First-principles data

compound  space group  case  functional  remark  density of states within about 0.2 eV of the Fermi level [states/eV per atom]
BiCu  P63/mmc  (11-20) surface, 4.4 Å film  r2SCAN meta-GGA  -  0.330
(100) CoNiSi4 surface  No. 59  7.5 Å film  DFT (PBEsol)  -  0.406
(010) HfZrTiN3 surface  No. 44  9.0 Å film  DFT (PBEsol)  doubtful  0.453
(010) Ti3MoN2 surface  No. 44  4.1 Å film  DFT (PBEsol)  -  0.974